Relaxed structures from a DFT study of these cases:
- an N dangling bond (backed by three Ga) with S in place of the N near the interface of Si3N4 on the polar faces of GaN
- an N dangling bond (backed by three Ga) near the interface of Si3N4 on the polar faces of GaN

They can include metastable forms and reference structures, such as a clean host or a free molecule. Learned potentials proposed many of the starting structures, and made any amorphous part.

A periodic cell (Ga75H20N145SSi50, charge +1, net moment 1 μB), relaxed in r2SCAN:
291
Lattice="11.4786 0 0 -0.4415 11.4701 0 -0.2932 -0.2245 23.9293" pbc="T T T"
H 7.207 10.306 0.026
S 2.167 8.866 0.312
N 10.147 1.24 0.451
N 0.003 6.597 0.544
N 9.168 4.4 0.685
N 6.99 1.978 0.792
N 3.842 2.703 0.838
N 0.752 3.576 0.839
N 6.128 4.981 0.765
N 10.484 9.651 0.792
N 4.324 11.121 0.78
N 1.663 0.493 0.912
N 3.07 5.724 0.89
N 8.313 7.349 0.928
N 5.303 8.063 0.903
N 7.395 10.408 1.013
Ga 8.726 2.509 1.255
Ga 9.194 10.991 1.323
Ga 0.355 1.729 1.386
Ga 5.69 3.177 1.412
Ga 10.923 4.867 1.423
Ga 4.758 6.257 1.423
Ga 1.752 6.923 1.375
Ga 10.133 7.838 1.352
Ga 0.747 10.247 1.403
Ga 6.532 0.295 1.455
Ga 3.391 0.906 1.467
Ga 2.58 4.041 1.483
Ga 7.84 5.561 1.463
Ga 4.011 9.364 1.498
Ga 7.025 8.611 1.568
N 8.787 2.507 3.274
N 10.957 4.832 3.343
N 1.686 7.08 3.342
N 10.102 7.848 3.313
N 9.207 10.943 3.302
N 6.526 0.202 3.406
N 3.467 0.947 3.412
N 0.34 1.748 3.353
N 5.646 3.261 3.372
N 2.561 3.994 3.421
N 7.868 5.55 3.383
N 4.808 6.315 3.389
N 3.911 9.366 3.405
N 0.8 10.133 3.356
N 7.001 8.614 3.47
Ga 1.673 0.461 3.998
Ga 10.074 1.239 4.004
Ga 7.005 2 3.969
Ga 3.898 2.733 4.041
Ga 0.791 3.515 4.015
Ga 9.201 4.268 3.99
Ga 6.097 5.028 4.026
Ga 3.023 5.8 3.99
Ga -0.064 6.6 4.021
Ga 8.347 7.333 4.023
Ga 2.117 8.861 3.996
Ga 10.512 9.648 3.981
Ga 7.446 10.43 4.015
Ga 5.229 8.078 4.062
Ga 4.341 11.161 4.064
N 7 1.987 5.937
N 9.208 4.274 5.939
N 2.123 8.874 5.95
N 10.521 9.647 5.936
N 1.68 0.457 5.963
N 10.085 1.223 5.963
N 3.896 2.74 5.987
N 0.802 3.51 5.964
N 6.108 5.031 5.966
N 3.015 5.802 5.95
N -0.072 6.581 5.964
N 8.338 7.342 5.962
N 5.22 8.093 5.992
N 7.447 10.413 5.964
N 4.335 11.158 6.002
Ga 6.553 0.207 6.604
Ga 3.439 0.963 6.627
Ga 0.371 1.73 6.63
Ga 8.756 2.492 6.593
Ga 5.668 3.243 6.599
Ga 2.57 4.022 6.607
Ga 10.972 4.788 6.597
Ga 7.877 5.551 6.568
Ga 4.777 6.297 6.603
Ga 1.707 7.086 6.591
Ga 10.097 7.877 6.603
Ga 6.998 8.623 6.579
Ga 3.885 9.367 6.609
Ga 0.804 10.147 6.617
Ga 9.209 10.91 6.614
N 8.753 2.494 8.543
N 10.986 4.788 8.548
N 7.873 5.562 8.504
N 1.713 7.085 8.534
N 6.99 8.623 8.521
N 3.885 9.353 8.548
N 6.541 0.191 8.564
N 3.439 0.963 8.581
N 0.383 1.724 8.601
N 5.661 3.234 8.55
N 2.571 4.015 8.565
N 4.781 6.285 8.551
N 10.104 7.902 8.551
N 0.812 10.145 8.589
N 9.21 10.906 8.572
Ga 9.198 4.298 9.13
Ga -0.059 6.599 9.137
Ga 8.329 7.351 9.12
Ga 5.228 8.08 9.138
Ga 10.081 1.224 9.198
Ga 6.988 1.975 9.189
Ga 3.892 2.745 9.217
Ga 0.825 3.51 9.242
Ga 6.123 5.015 9.158
Ga 3.007 5.797 9.199
Ga 2.128 8.856 9.22
Ga 7.439 10.393 9.186
Ga 4.312 11.136 9.174
Ga 1.7 0.438 9.285
Ga 10.541 9.676 9.281
N 8.34 7.372 11.035
N 10.06 1.239 11.138
N 9.192 4.336 11.053
N 6.137 4.981 11.113
N -0.064 6.631 11.058
N 5.24 8.041 11.076
N 4.273 11.087 11.111
N 6.989 1.955 11.159
N 3.893 2.749 11.178
N 0.824 3.523 11.245
N 3.001 5.794 11.154
N 2.141 8.826 11.178
N 7.427 10.388 11.154
N 1.713 0.423 11.269
N 10.55 9.737 11.314
Ga 6.474 0.147 11.707
Ga 8.77 2.559 11.697
Ga 10.953 4.864 11.65
Ga 7.869 5.62 11.714
Ga 4.795 6.248 11.701
Ga 10.086 7.894 11.727
Ga 6.995 8.583 11.699
Ga 3.927 9.277 11.746
Ga 5.668 3.212 11.767
Ga 1.668 7.047 11.812
Ga 3.486 0.952 11.864
Ga 0.345 1.705 11.856
Ga 2.601 4.039 11.904
Ga 9.125 10.994 11.864
Ga 0.921 10.097 12.003
H 3.765 1.112 13.444
H 0.204 1.527 13.395
N 6.109 -0.022 13.541
N 8.936 2.945 13.55
N 10.78 5.195 13.583
N 8.069 5.771 13.634
N 4.999 6.095 13.605
N 9.993 7.813 13.626
N 6.978 8.276 13.59
N 1.406 7.099 13.742
N 4.054 8.67 13.742
N 2.97 4.25 13.819
N 9.032 -0.02 13.927
N 5.584 3.123 13.878
H -0.03 4.528 13.998
N 1.556 9.792 13.955
H 6.562 3.364 14.082
Si 9.138 4.566 14.082
Si 8.396 7.414 14.148
H 4.257 9.609 14.121
Si 5.491 7.61 14.195
Si -0.227 6.827 14.263
H 0.447 2.666 14.448
Si 4.593 4.638 14.372
Si 2.382 8.322 14.482
H 9.332 10.954 14.476
Si 5.618 1.309 14.565
Si 6.968 11.152 14.61
Si 8.839 1.7 14.703
N 0.541 3.406 15.15
Si 0.891 10.586 15.246
N 7.262 1.354 15.274
Si 2.147 3.926 15.294
N 1.524 0.797 15.491
N 9.191 4.322 15.75
N 10.669 10.639 15.673
N 4.657 0.47 15.892
N 10.097 1.83 15.903
N 3.336 2.761 15.865
N 5.692 7.637 15.905
N 8.467 7.852 15.854
N 6.585 10.16 15.921
N -0.393 6.781 16.011
N 4.723 4.827 16.096
Si 10.6 3.456 16.175
N 2.804 8.031 16.169
Si -0.104 0.798 16.276
Si 3.021 1.166 16.26
H 9.033 5.114 16.36
N 1.952 5.265 16.405
Si 7.037 8.577 16.442
Si 9.802 7.578 16.898
Si 4.376 7.925 16.901
N 1.289 10.024 16.887
Si 5.276 10.862 16.914
Si 4.558 3.343 16.991
H 6.436 2.057 17.054
Si 3.451 5.395 17.209
Si 0.487 5.751 17.155
Si -0.363 10.191 17.295
N 4.245 9.579 17.518
N 11.072 4.202 17.611
Si 2.507 9.162 17.598
N 5.708 2.354 17.711
H 6.812 6.037 17.833
N 2.598 1.351 17.912
N 10.303 8.91 17.937
N -0.138 0.312 17.999
N 9.399 6.428 18.09
N 4.07 6.695 18.102
N 6.866 0.116 18.161
N 3.497 3.988 18.189
N 7.087 8.759 18.152
H 2.008 0.623 18.293
H 8.746 2.128 18.645
N 0.599 6.739 18.582
Si 7.927 5.983 18.792
Si 2.671 2.717 18.942
Si 7.378 10.353 18.876
Si 5.93 1.269 19.148
N 9.645 2.197 19.116
Si 10.059 3.879 19.052
N 8.354 4.418 19.334
N 2.103 8.839 19.323
Si 10.365 0.679 19.418
Si 10.566 6.507 19.382
N 8.983 10.667 19.499
Si 10.109 9.291 19.64
Si 6.504 8.119 19.719
Si 4.28 6.277 19.83
N 4.995 -0.056 19.935
Si 1.602 7.256 19.929
N 1.296 3.02 19.964
N 3.809 2.29 20.124
N 10.927 4.967 20.076
N 5.422 4.893 20.161
N 7.493 6.848 20.247
N 2.567 5.849 20.259
N 9.88 7.77 20.313
N 4.897 7.922 20.269
N 6.648 9.75 20.315
N 6.402 2.47 20.364
Si 7.114 4.035 20.435
N 2.135 0.319 20.486
Si 1.125 4.647 20.611
N -0.025 9.877 20.594
Si 1.72 10.061 20.564
Si 3.775 0.716 20.79
Si 4.894 3.357 20.757
Si 4.792 9.745 20.788
N 10.986 0.93 21.136
Si 1.127 1.59 21.051
H -0.387 10.682 21.12
N 0.674 7.331 21.511
Si 8.686 7.364 21.472
H 0.168 8.217 21.5
N 3.16 9.919 21.622
Si 7.263 10.087 21.92
N 8.364 0.279 22.151
N 7.357 4.298 22.174
N 0.778 4.82 22.323
N 8.199 8.735 22.328
N 4.514 3.632 22.415
N 9.54 6.018 22.358
N 5.533 10.144 22.401
H 7.563 0.815 22.507
N 4.07 0.935 22.469
Si 9.799 1.258 22.498
N 1.667 2.284 22.545
N 10.117 3.031 22.522
H 5.486 6.116 22.563
Si -0.171 6.225 22.636
Si 8.96 4.391 22.838
Si 5.782 4.72 22.945
Si 3.429 2.4 23.044
Si 0.374 3.346 23.044
Si 4.057 10.827 22.95
H 10.136 9.408 23.699
H 7.96 7.283 23.847
H 5.035 7.898 23.812

A periodic cell (Ga75H20N145SSi50, charge +2), relaxed in r2SCAN:
291
Lattice="11.4786 0 0 -0.4415 11.4701 0 -0.2932 -0.2245 23.9293" pbc="T T T"
H 7.205 10.303 0.025
S 2.164 8.862 0.307
N 10.146 1.239 0.449
N 0 6.596 0.545
N 9.167 4.397 0.685
N 6.988 1.975 0.791
N 3.842 2.701 0.836
N 0.75 3.574 0.84
N 6.127 4.98 0.763
N 10.483 9.65 0.792
N 4.321 11.119 0.778
N 1.662 0.494 0.908
N 3.065 5.723 0.914
N 8.31 7.347 0.929
N 5.302 8.062 0.899
N 7.393 10.406 1.012
Ga 8.724 2.506 1.261
Ga 9.192 10.988 1.327
Ga 0.352 1.725 1.391
Ga 5.689 3.175 1.416
Ga 10.919 4.863 1.428
Ga 4.768 6.26 1.425
Ga 1.74 6.932 1.385
Ga 10.128 7.84 1.358
Ga 0.744 10.247 1.403
Ga 6.531 0.292 1.459
Ga 3.39 0.904 1.47
Ga 2.574 4.026 1.488
Ga 7.839 5.559 1.467
Ga 4.01 9.362 1.498
Ga 7.024 8.611 1.571
N 8.785 2.506 3.272
N 10.956 4.831 3.344
N 1.685 7.079 3.343
N 10.101 7.848 3.314
N 9.206 10.943 3.301
N 6.525 0.201 3.406
N 3.464 0.946 3.411
N 0.339 1.747 3.354
N 5.645 3.26 3.371
N 2.56 3.995 3.42
N 7.866 5.55 3.383
N 4.804 6.314 3.385
N 3.909 9.365 3.402
N 0.8 10.133 3.354
N 6.999 8.613 3.47
Ga 1.672 0.46 4.003
Ga 10.072 1.237 4.007
Ga 7.005 1.998 3.974
Ga 3.898 2.731 4.043
Ga 0.788 3.514 4.018
Ga 9.198 4.267 3.993
Ga 6.097 5.027 4.028
Ga 3.021 5.8 3.998
Ga -0.067 6.6 4.025
Ga 8.345 7.333 4.026
Ga 2.116 8.864 3.999
Ga 10.511 9.648 3.983
Ga 7.445 10.429 4.018
Ga 5.228 8.08 4.063
Ga 4.34 11.16 4.066
N 7 1.988 5.938
N 9.208 4.274 5.939
N 2.122 8.874 5.95
N 10.522 9.648 5.936
N 1.68 0.457 5.965
N 10.085 1.224 5.963
N 3.895 2.741 5.986
N 0.802 3.51 5.964
N 6.107 5.032 5.965
N 3.015 5.803 5.951
N -0.072 6.582 5.964
N 8.337 7.343 5.962
N 5.219 8.093 5.991
N 7.446 10.414 5.964
N 4.335 11.159 6.002
Ga 6.553 0.208 6.605
Ga 3.438 0.963 6.629
Ga 0.371 1.73 6.633
Ga 8.756 2.493 6.595
Ga 5.668 3.243 6.6
Ga 2.569 4.022 6.609
Ga 10.971 4.789 6.599
Ga 7.878 5.553 6.569
Ga 4.778 6.299 6.605
Ga 1.706 7.087 6.593
Ga 10.096 7.877 6.604
Ga 6.998 8.624 6.58
Ga 3.885 9.368 6.609
Ga 0.803 10.148 6.62
Ga 9.209 10.911 6.615
N 8.754 2.495 8.544
N 10.987 4.789 8.548
N 7.874 5.564 8.504
N 1.713 7.087 8.535
N 6.991 8.625 8.521
N 3.885 9.354 8.548
N 6.542 0.192 8.564
N 3.44 0.966 8.582
N 0.385 1.726 8.603
N 5.661 3.236 8.55
N 2.572 4.017 8.566
N 4.782 6.287 8.551
N 10.104 7.903 8.551
N 0.814 10.148 8.591
N 9.211 10.908 8.572
Ga 9.199 4.299 9.13
Ga -0.059 6.6 9.137
Ga 8.329 7.353 9.12
Ga 5.229 8.082 9.138
Ga 10.081 1.226 9.198
Ga 6.989 1.976 9.188
Ga 3.892 2.748 9.217
Ga 0.826 3.512 9.243
Ga 6.124 5.017 9.156
Ga 3.008 5.799 9.198
Ga 2.129 8.858 9.219
Ga 7.44 10.394 9.184
Ga 4.313 11.138 9.172
Ga 1.702 0.441 9.286
Ga 10.541 9.678 9.279
N 8.341 7.375 11.036
N 10.063 1.242 11.139
N 9.194 4.338 11.054
N 6.139 4.983 11.111
N -0.062 6.633 11.059
N 5.243 8.044 11.077
N 4.274 11.09 11.111
N 6.99 1.956 11.159
N 3.894 2.754 11.18
N 0.825 3.526 11.246
N 3.003 5.797 11.153
N 2.142 8.828 11.179
N 7.43 10.389 11.152
N 1.718 0.428 11.276
N 10.552 9.74 11.315
Ga 10.954 4.866 11.648
Ga 6.477 0.147 11.702
Ga 8.772 2.561 11.696
Ga 7.87 5.622 11.708
Ga 4.798 6.25 11.696
Ga 10.088 7.897 11.723
Ga 6.997 8.586 11.697
Ga 3.928 9.279 11.741
Ga 5.671 3.216 11.764
Ga 1.67 7.049 11.806
Ga 3.493 0.958 11.86
Ga 0.346 1.71 11.858
Ga 2.601 4.045 11.906
Ga 9.126 10.996 11.859
Ga 0.922 10.101 11.996
H 0.203 1.531 13.399
N 6.107 -0.031 13.536
H 3.815 1.129 13.451
N 8.935 2.947 13.551
N 10.782 5.196 13.583
N 8.071 5.775 13.632
N 5.009 6.094 13.603
N 9.994 7.812 13.626
N 6.979 8.281 13.593
N 1.406 7.104 13.742
N 4.055 8.67 13.743
N 2.967 4.263 13.817
N 9.028 -0.017 13.928
N 5.583 3.126 13.874
H -0.029 4.528 13.996
N 1.556 9.792 13.955
H 6.561 3.363 14.085
Si 9.14 4.566 14.08
Si 8.396 7.418 14.147
H 4.26 9.61 14.118
Si 5.494 7.612 14.193
Si -0.227 6.825 14.261
H 0.443 2.667 14.446
Si 4.59 4.636 14.365
Si 5.597 1.306 14.543
Si 2.385 8.325 14.475
H 9.328 10.956 14.473
Si 6.965 11.153 14.605
Si 8.831 1.7 14.701
N 0.541 3.403 15.154
Si 0.887 10.585 15.244
N 7.249 1.353 15.264
Si 2.15 3.923 15.286
N 1.519 0.795 15.493
N 10.665 10.637 15.674
N 9.191 4.326 15.75
N 4.651 0.464 15.891
N 10.088 1.83 15.907
N 3.335 2.757 15.866
N 5.694 7.635 15.906
N 8.469 7.851 15.856
N 6.583 10.16 15.92
N -0.39 6.781 16.012
N 4.723 4.825 16.094
Si 10.597 3.454 16.174
N 2.807 8.031 16.169
Si -0.11 0.798 16.272
Si 3.017 1.164 16.26
H 9.032 5.12 16.355
N 1.955 5.261 16.408
Si 7.039 8.578 16.438
Si 9.805 7.578 16.897
Si 4.38 7.92 16.901
N 1.286 10.021 16.887
Si 5.275 10.865 16.905
H 6.431 2.05 17.047
Si 4.555 3.339 16.983
Si 3.455 5.393 17.206
Si 0.488 5.747 17.151
Si -0.365 10.193 17.293
N 4.242 9.578 17.515
N 11.07 4.202 17.613
Si 2.505 9.161 17.596
N 5.701 2.342 17.705
H 6.813 6.037 17.837
N 2.593 1.345 17.913
N 10.305 8.909 17.94
N -0.14 0.311 18
N 9.404 6.434 18.099
N 4.068 6.693 18.103
N 6.863 0.113 18.159
N 3.502 3.988 18.193
N 7.089 8.76 18.15
H 1.989 0.625 18.288
H 8.755 2.126 18.63
N 0.602 6.735 18.582
Si 7.931 5.98 18.791
Si 2.671 2.714 18.938
Si 7.378 10.355 18.873
Si 5.925 1.265 19.143
N 9.643 2.196 19.121
Si 10.062 3.875 19.053
N 8.36 4.419 19.338
N 2.103 8.838 19.322
Si 10.367 0.68 19.419
Si 10.575 6.502 19.384
N 8.983 10.668 19.5
Si 10.108 9.299 19.634
Si 6.508 8.126 19.714
Si 4.285 6.276 19.827
N 4.994 -0.062 19.933
Si 1.607 7.254 19.92
N 1.302 3.019 19.968
N 3.815 2.286 20.115
N 10.937 4.964 20.079
N 5.431 4.895 20.157
N 7.509 6.861 20.246
N 2.571 5.852 20.267
N 9.88 7.77 20.318
N 4.904 7.92 20.267
N 6.651 9.753 20.315
N 6.4 2.47 20.355
Si 7.12 4.029 20.436
N 2.135 0.315 20.485
Si 1.135 4.645 20.617
N -0.027 9.869 20.601
Si 1.722 10.059 20.565
Si 3.775 0.715 20.786
Si 4.894 3.358 20.752
Si 4.794 9.744 20.789
N 10.986 0.926 21.137
Si 1.126 1.585 21.053
H -0.392 10.67 21.135
N 0.648 7.325 21.495
Si 8.684 7.362 21.49
H 0.173 8.227 21.507
N 3.16 9.913 21.622
Si 7.263 10.092 21.921
N 8.362 0.281 22.151
N 7.357 4.294 22.171
N 0.781 4.821 22.328
N 8.2 8.738 22.33
N 4.512 3.631 22.409
N 9.538 6.013 22.358
N 5.533 10.143 22.399
H 7.564 0.814 22.517
N 4.072 0.933 22.463
Si 9.799 1.255 22.504
N 1.668 2.283 22.545
N 10.119 3.03 22.52
H 5.487 6.112 22.558
Si -0.178 6.219 22.647
Si 8.959 4.384 22.842
Si 5.783 4.717 22.945
Si 3.43 2.397 23.045
Si 0.373 3.342 23.047
Si 4.058 10.826 22.953
H 10.134 9.407 23.699
H 7.954 7.279 23.849
H 5.036 7.897 23.809

A periodic cell (Ga75H20N145SSi50), relaxed in r2SCAN:
291
Lattice="11.4786 0 0 -0.4415 11.4701 0 -0.2932 -0.2245 23.9293" pbc="T T T"
H 7.214 10.31 0.028
S 2.17 8.863 0.322
N 10.15 1.242 0.454
N 0.008 6.596 0.547
N 9.174 4.4 0.687
N 6.996 1.977 0.798
N 3.846 2.7 0.84
N 0.758 3.575 0.841
N 6.134 4.98 0.767
N 10.49 9.65 0.798
N 4.329 11.119 0.782
N 1.667 0.487 0.863
N 3.077 5.722 0.878
N 8.319 7.35 0.931
N 5.308 8.062 0.907
N 7.399 10.409 1.016
Ga 8.734 2.507 1.255
Ga 9.2 10.992 1.324
Ga 0.379 1.714 1.38
Ga 5.691 3.175 1.41
Ga 10.931 4.864 1.423
Ga 4.758 6.254 1.422
Ga 1.762 6.918 1.373
Ga 10.142 7.838 1.354
Ga 0.755 10.264 1.403
Ga 6.532 0.294 1.455
Ga 3.374 0.9 1.459
Ga 2.588 4.044 1.482
Ga 7.845 5.561 1.463
Ga 4.014 9.364 1.499
Ga 7.03 8.612 1.568
N 8.791 2.508 3.277
N 10.962 4.832 3.345
N 1.69 7.08 3.345
N 10.106 7.849 3.316
N 9.211 10.944 3.305
N 6.531 0.202 3.409
N 3.471 0.947 3.411
N 0.344 1.749 3.355
N 5.65 3.261 3.373
N 2.565 3.993 3.422
N 7.873 5.551 3.384
N 4.814 6.316 3.391
N 3.916 9.366 3.408
N 0.804 10.132 3.362
N 7.006 8.615 3.471
Ga 1.677 0.461 3.995
Ga 10.082 1.241 4.004
Ga 7.01 2.001 3.968
Ga 3.901 2.731 4.039
Ga 0.796 3.513 4.013
Ga 9.206 4.269 3.99
Ga 6.102 5.029 4.026
Ga 3.027 5.799 3.988
Ga -0.058 6.601 4.021
Ga 8.352 7.334 4.024
Ga 2.119 8.862 3.996
Ga 10.519 9.649 3.982
Ga 7.451 10.432 4.016
Ga 5.234 8.079 4.062
Ga 4.343 11.163 4.063
N 7.005 1.989 5.938
N 9.213 4.276 5.94
N 10.525 9.649 5.939
N 1.684 0.459 5.965
N 10.089 1.225 5.965
N 3.901 2.742 5.986
N 0.806 3.512 5.965
N 6.113 5.033 5.966
N 3.02 5.805 5.95
N -0.068 6.583 5.965
N 8.342 7.345 5.963
N 5.225 8.096 5.994
N 2.128 8.876 5.952
N 7.451 10.416 5.965
N 4.34 11.16 6.003
Ga 6.557 0.21 6.606
Ga 3.443 0.965 6.628
Ga 0.376 1.732 6.632
Ga 8.76 2.494 6.595
Ga 5.672 3.244 6.6
Ga 2.575 4.024 6.607
Ga 10.977 4.79 6.599
Ga 7.882 5.553 6.57
Ga 4.782 6.3 6.604
Ga 1.712 7.088 6.592
Ga 10.102 7.879 6.606
Ga 7.002 8.626 6.582
Ga 3.89 9.37 6.61
Ga 0.808 10.15 6.618
Ga 9.213 10.912 6.617
N 8.757 2.498 8.545
N 5.666 3.238 8.549
N 10.991 4.791 8.549
N 7.878 5.566 8.505
N 4.787 6.289 8.549
N 1.717 7.09 8.534
N 6.995 8.628 8.524
N 3.889 9.357 8.549
N 6.546 0.195 8.565
N 3.444 0.967 8.581
N 0.387 1.728 8.602
N 2.576 4.019 8.563
N 10.108 7.905 8.554
N 0.816 10.148 8.59
N 9.213 10.909 8.575
Ga 9.204 4.302 9.134
Ga -0.054 6.602 9.142
Ga 8.333 7.355 9.125
Ga 5.232 8.083 9.143
Ga 10.085 1.228 9.201
Ga 6.991 1.98 9.195
Ga 3.896 2.751 9.222
Ga 0.832 3.514 9.248
Ga 6.127 5.018 9.162
Ga 3.012 5.801 9.202
Ga 2.133 8.859 9.225
Ga 7.442 10.398 9.193
Ga 4.316 11.14 9.179
Ga 1.705 0.441 9.287
Ga 10.546 9.68 9.287
N 8.345 7.377 11.038
N 10.063 1.242 11.14
N 9.198 4.341 11.056
N 6.141 4.984 11.112
N 3.005 5.802 11.146
N -0.058 6.635 11.059
N 5.245 8.047 11.077
N 4.277 11.093 11.114
N 6.993 1.961 11.16
N 3.896 2.756 11.175
N 0.828 3.526 11.243
N 2.146 8.832 11.18
N 7.429 10.394 11.159
N 1.717 0.427 11.267
N 10.555 9.742 11.319
Ga 6.475 0.155 11.718
Ga 8.774 2.564 11.701
Ga 10.961 4.867 11.657
Ga 7.871 5.623 11.72
Ga 4.796 6.252 11.707
Ga 10.092 7.897 11.733
Ga 6.998 8.587 11.705
Ga 5.667 3.217 11.78
Ga 1.676 7.051 11.819
Ga 3.932 9.282 11.754
Ga 3.488 0.963 11.868
Ga 0.351 1.71 11.857
Ga 2.604 4.052 11.927
Ga 9.127 10.999 11.873
Ga 0.93 10.103 12.013
H 3.755 1.114 13.446
H 0.209 1.514 13.394
N 6.104 -0.009 13.549
N 8.948 2.948 13.552
N 10.795 5.198 13.587
N 8.083 5.773 13.635
N 5.014 6.099 13.602
N 9.999 7.818 13.63
N 6.985 8.279 13.593
N 1.404 7.123 13.74
N 4.061 8.678 13.743
N 2.953 4.271 13.8
N 9.029 -0.013 13.933
N 5.581 3.129 13.867
H -0.013 4.533 14.007
N 1.569 9.811 13.958
H 6.553 3.379 14.088
Si 9.151 4.57 14.084
H 4.265 9.615 14.127
Si 8.403 7.417 14.15
Si 5.498 7.606 14.196
Si -0.216 6.834 14.265
Si 4.559 4.645 14.357
H 0.449 2.655 14.45
Si 2.386 8.332 14.482
H 9.327 10.96 14.483
Si 5.603 1.323 14.579
Si 6.962 11.165 14.617
Si 8.839 1.708 14.711
N 0.553 3.394 15.15
N 7.26 1.366 15.278
Si 2.177 3.898 15.268
Si 0.897 10.594 15.251
N 1.523 0.801 15.505
N 9.204 4.322 15.75
N 10.673 10.639 15.677
N 3.372 2.73 15.846
N 4.66 0.451 15.905
N 10.099 1.829 15.909
N 5.697 7.641 15.906
N 8.473 7.853 15.857
N 6.592 10.164 15.925
N -0.386 6.781 16.013
N 4.712 4.826 16.087
Si 10.615 3.453 16.173
N 2.808 8.035 16.168
Si -0.1 0.799 16.282
Si 3.023 1.169 16.28
H 9.047 5.111 16.363
N 1.955 5.246 16.397
Si 7.042 8.58 16.442
Si 9.809 7.577 16.899
Si 4.379 7.918 16.901
N 1.293 10.023 16.892
Si 5.277 10.856 16.919
Si 4.543 3.333 16.98
H 6.432 2.058 17.056
Si 3.45 5.384 17.203
Si 0.501 5.743 17.151
Si -0.359 10.191 17.297
N 4.253 9.569 17.53
N 11.076 4.2 17.613
Si 2.514 9.159 17.599
N 5.707 2.357 17.714
H 6.815 6.037 17.834
N 2.598 1.344 17.928
N 10.308 8.909 17.939
N -0.14 0.309 18.004
N 9.402 6.426 18.089
N 4.067 6.689 18.1
N 6.87 0.115 18.166
N 3.501 3.991 18.197
N 7.093 8.76 18.153
H 2.057 0.601 18.343
H 8.751 2.127 18.643
N 0.606 6.735 18.582
Si 7.93 5.982 18.793
Si 2.675 2.722 18.94
Si 7.382 10.353 18.879
Si 5.932 1.272 19.145
N 9.647 2.196 19.122
Si 10.064 3.878 19.052
N 8.357 4.417 19.336
N 2.105 8.839 19.327
Si 10.369 0.677 19.422
Si 10.571 6.506 19.378
N 8.986 10.665 19.506
Si 10.114 9.289 19.643
Si 6.506 8.117 19.718
Si 4.28 6.271 19.825
N 4.996 -0.054 19.937
Si 1.606 7.254 19.932
N 1.295 3.021 19.962
N 3.805 2.294 20.134
N 10.928 4.967 20.077
N 5.429 4.894 20.17
N 7.496 6.848 20.248
N 2.57 5.849 20.266
N 9.886 7.767 20.312
N 4.899 7.919 20.268
N 6.65 9.748 20.317
N 6.404 2.47 20.367
Si 7.114 4.035 20.436
N 2.14 0.316 20.501
Si 1.127 4.646 20.611
N -0.022 9.878 20.597
Si 1.724 10.059 20.572
Si 3.779 0.721 20.794
Si 4.896 3.358 20.758
Si 4.793 9.744 20.788
N 10.992 0.931 21.14
Si 1.133 1.594 21.054
H -0.381 10.685 21.121
N 0.68 7.334 21.517
Si 8.691 7.364 21.469
H 0.17 8.217 21.503
N 3.166 9.911 21.628
Si 7.266 10.085 21.92
N 8.37 0.276 22.154
N 7.363 4.297 22.176
N 0.778 4.823 22.323
N 8.202 8.732 22.329
N 4.522 3.631 22.419
N 9.543 6.019 22.361
N 5.538 10.143 22.403
H 7.569 0.813 22.506
N 4.078 0.934 22.472
Si 9.806 1.257 22.502
N 1.678 2.297 22.54
N 10.123 3.031 22.526
H 5.495 6.117 22.568
Si -0.167 6.226 22.636
Si 8.967 4.391 22.838
Si 5.788 4.719 22.945
Si 3.431 2.4 23.045
Si 0.385 3.348 23.046
Si 4.059 10.825 22.952
H 10.147 9.41 23.705
H 7.968 7.286 23.85
H 5.038 7.898 23.816
